{"formula": "SnBiS", "sg": "C2/m", "case": "at 1.5 GPa", "xc": "r2SCAN", "DOS near E_F (about ±0.2 eV) [states/eV per atom]": 0.210}
{"formula": "NbTe4W", "sg": "Cmm2", "xc": "rev-vdW-DF2", "DOS near E_F (about ±0.2 eV) [states/eV per atom]": 0.570}
{"formula": "CdGaMgTi", "sg": "Pmmm", "xc": "LDA (VWN)", "DOS near E_F (about ±0.2 eV) [states/eV per atom]": 0.483, "mean magnitude of the group velocity on the Fermi surface [10⁵ m/s]": 4.165}
{"formula": "Pd4Cd5", "sg": "C2/m", "xc": "PBEsol", "DOS near E_F (about ±0.2 eV) [states/eV per atom]": 0.312}
{"formula": "AuRh", "sg": "I41/amd", "case": "constrained to the RhNi lattice", "xc": "optPBE-vdW", "DOS near E_F (about ±0.2 eV) [states/eV per atom]": 1.454, "mean magnitude of the group velocity on the Fermi surface [10⁵ m/s]": 2.987}
{"formula": "In3Ni2", "sg": "P-3m1", "xc": "PBEsol", "DOS near E_F (about ±0.2 eV) [states/eV per atom]": 0.334}
{"formula": "HfInPd2", "sg": "P4/mmm", "case": "+1.5% strain along [100], no Poisson relaxation", "xc": "LDA", "DOS near E_F (about ±0.2 eV) [states/eV per atom]": 0.510, "mean magnitude of the group velocity on the Fermi surface [10⁵ m/s]": 4.020, "E_strain [meV atom⁻¹]": 2.325, "uniaxial tensile stress (negative in compression) [GPa]": 2.794}
{"formula": "Pb3Se4", "sg": "C2/m", "case": "constrained to the Sn3Se4 lattice", "xc": "PBEsol", "DOS near E_F (about ±0.2 eV) [states/eV per atom]": 0.438}